First-principles data

| Crystal | Symmetry | Functional | Density of states within about 0.4 eV of the Fermi level [states/eV per atom] |
|---|---|---|---|
| Au₄In₄Sn₃Sb | No. 6 | r2SCAN | 0.353 |
| NbWCN | No. 25 | r2SCAN | 0.106 |